First-principles data

Gd$_{2}$Au$_{5}$Al$_{10}$Si$_{2}$ (I4/mmm, No. 139) by r2SCAN → N(E$_{F}$) 0.25 per eV per atom
Fr$_{3}$(B$_{12}$H$_{12}$)At (R-3m, No. 166) by r2SCAN shifted to the HSE06 gap → zero-frequency electronic refractive index 1.79, high-frequency dielectric constant 3.22, refractive index at 589 nm 1.83, double refraction at long wavelengths 0.008, Δn(589 nm) 0.009, V$_{d}$ 34
ScTi6Sn4 (R-3m) by r2SCAN → magnetisation μ$_{0M}$ 0.34 T, degree of spin polarisation at the Fermi energy -45 %
ZrFe$_{3}$Co$_{3}$Ga$_{6}$ (P-1, No. 2) by r2SCAN → N(E$_{F}$) 0.54 per eV per atom
IrPd2Pt6 (C2/m) by r2SCAN → average volume of iridium atoms by Bader partitioning 15.2 Å3, average volume of palladium atoms by Bader partitioning 13.8 Å3, average volume of platinum atoms by Bader partitioning 15.5 Å3
BaPdAl$_{3}$ (I4mm, No. 107) by r2SCAN → unsigned quadrupole coupling constant (QCC) of Pd 37.5 MHz, frequency of the uppermost Pd NQR line 11.3 MHz
Sc$_{5}$PTe$_{5}$ (C2/m, No. 12) by r2SCAN+rVV10 → cell volume per atom 26 Å³ per atom
FrLiPbS$_{2}$ (C2/m, No. 12) by r2SCAN+rVV10 → conduction-band effective mass at 23° from [10−1] 0.38 m0, effective mass of electrons in the [101] direction 0.57 m0, electron effective mass along the b axis 0.58 m0
CaLaNiRh (Amm2, No. 38) by r2SCAN → Ca 3d partial density of states at the Fermi level per eV per Ca atom 0.12, La 5d partial density of states at the Fermi level per eV per La atom 0.21, La 4f partial density of states at the Fermi level per eV per La atom 0.025, Ni 3d partial density of states at the Fermi level per eV per Ni atom 0.26, Rh 4d partial density of states at the Fermi level per eV per Rh atom 0.17
KMnPaO$_{5}$ (C2/c, No. 15) by HSE06 → calculated lowest direct bandgap 2.20 eV, calculated E$_{g}$^SOC 2.09 eV
Y2Pd2O7 (Fd-3m) by r2SCAN → Pugh's ratio B/G 1.97, speed of sound (longitudinal) 7.24 km/s, transverse sound velocity 3.99 km/s, mean sound velocity v$_{m}$ 4.44 km/s, T$_{D}$ 580 K, κ$_{min}$ 1.6 W/m·K
CHO (P-1, No. 2) by r2SCAN+rVV10 → C 2p orbital occupancy per atom 2.4, centroid of the occupied C 2p PDOS (E$_{VBM}$ = 0) -4.83 eV, H 1s orbital occupancy per atom 0.4, centroid of the occupied H 1s PDOS (E$_{VBM}$ = 0) -6.57 eV, O 2p orbital occupancy per atom 4.7, centroid of the occupied O 2p PDOS (E$_{VBM}$ = 0) -3.48 eV
CsCdSb (P4/nmm, No. 129) by r2SCAN+rVV10 → NN Cd–Sb separation 2.97 Å, NN Cs–Sb separation 3.77 Å
Hg$_{2}$Co$_{3}$O$_{8}$ (P-1, No. 2) by HSE06 → magnitude of the largest Co magnetic moment within atomic spheres 0.98 μ_B, magnitude of the largest O magnetic moment within atomic spheres 0.14 μ_B
Y$_{2}$Al$_{3}$Sn$_{4}$ (Cmce, No. 64) by r2SCAN → spectral reflectance R(λ) at 450 nm 66 %, spectral reflectance R(λ) at 550 nm 65 %, spectral reflectance R(λ) at 633 nm 65 %, spectral reflectance R(λ) at 650 nm 66 %
BaSc$_{2}$Sb$_{2}$O (P4/mmm, No. 123) by r2SCAN+rVV10 → spectral reflectance R(λ) at 450 nm 37 %, spectral reflectance R(λ) at 550 nm 35 %, spectral reflectance R(λ) at 633 nm 32 %, spectral reflectance R(λ) at 650 nm 32 %
Sr$_{2}$AgO$_{3}$ (Immm, No. 71) by r2SCAN → cell volume per atom 16 Å³ per atom
potassium uranium tantalum sulfide (KUTaS6) (P312, no. 149) by r2SCAN+rVV10 → principal component of the electric field gradient at the tantalum site -12.1 ×10²¹ V/m², asymmetry parameter of the electric field gradient at Ta 0.00, unsigned quadrupole coupling constant (QCC) of Ta 927 MHz, frequency of the uppermost Ta NQR line 199 MHz, principal component of the electric field gradient at the sulfur site 2.60 ×10²¹ V/m², asymmetry parameter of the electric field gradient at S 0.64
Pd6SnTe (P4/mmm) by r2SCAN → ε$_{1}$ at 633 nm -6.5, imaginary part of the dielectric constant at a wavelength of 633 nm 30
BaSr$_{3}$Ca$_{2}$ (Cmcm, No. 63) by r2SCAN → average volume of barium atoms by Bader partitioning 50.1 Å3, average volume of strontium atoms by Bader partitioning 49.0 Å3, average volume of calcium atoms by Bader partitioning 58.9 Å3
MnInBrCl$_{2}$ (P2$_{1}$/m, No. 11) by r2SCAN+U+rVV10 → cell volume per atom 29 Å³ per atom
Ir$_{2}$GeAs (Pmc2$_{1}$, No. 26) by r2SCAN → Ir 5d partial density of states at the Fermi level per eV per Ir atom 0.19, Ge 4s partial density of states at the Fermi level per eV per Ge atom 0.020, Ge 4p partial density of states at the Fermi level per eV per Ge atom 0.095, As 4s partial density of states at the Fermi level per eV per As atom 0.027, As 4p partial density of states at the Fermi level per eV per As atom 0.093
Ti$_{4}$VGe$_{3}$ (I4/mcm, No. 140) by r2SCAN → G 86.9 GPa, elastic modulus (E) 217 GPa, negative ratio of transverse to axial strain 0.25, density ρ 6.20 g/cm^3, bulk modulus 144 GPa, universal anisotropy index (5G_V/G$_{R}$ + K$_{V}$/K$_{R}$ − 6) 0.42
La2Mg4NiPd (Amm2) by r2SCAN → cell volume per atom 23 Å³ per atom